Calculated properties

At the PET-MAD-S 1.6 (machine-learned potential) level, Ni3AgAu2In6 [R-3] (+1.5% biaxial strain in the (0001) plane) shows a volume of 20.1 Å³ per atom.
At the CHGNet 0.3.0 (machine-learned potential) level, tetragonal Ga₄BAs₅ [I4̄m2, #119] shows a volume of 21.2 Å³ per atom.